Simulation summary

CuRhSnTi [No. 216], (110)-oriented surface, film 8.8 angstroms in thickness | HSE06 hybrid DFT (remark: doubtful: it includes the strain energy of another functional's geometry) | surface energy 1.66 J/m2